Calculated properties

- gaseous Sb(SiMe3)3, name: tris(trimethylsilyl)antimony: G0W0@ωB97X-D3(BJ)//ωB97X-D3(BJ) (remark: not checked against measurements) binding energy of occupied level 8, counted from the highest, with levels of like energy grouped 14.4 eV, binding energy of occupied level 9, counted from the highest, with levels of like energy grouped 14.7 eV, binding energy of occupied level 10, counted from the highest, with levels of like energy grouped 15.4 eV, binding energy of occupied level 11, counted from the highest, with levels of like energy grouped 17.3 eV, binding energy of occupied level 12, counted from the highest, with levels of like energy grouped 21.9 eV, binding energy of occupied level 13, counted from the highest, with levels of like energy grouped 22.8 eV
- gaseous SnCl4(OH2), name: aquatetrachlorotin: G0W0@ωB97X-D3(BJ)//ωB97X-D3(BJ) (remark: not checked against measurements) binding energy of occupied level 8, counted from the highest, with levels of like energy grouped 14.8 eV, binding energy of occupied level 9, counted from the highest, with levels of like energy grouped 16.3 eV, binding energy of occupied level 10, counted from the highest, with levels of like energy grouped 17.7 eV, binding energy of occupied level 11, counted from the highest, with levels of like energy grouped 20.5 eV, binding energy of occupied level 12, counted from the highest, with levels of like energy grouped 24.7 eV, binding energy of occupied level 13, counted from the highest, with levels of like energy grouped 25.3 eV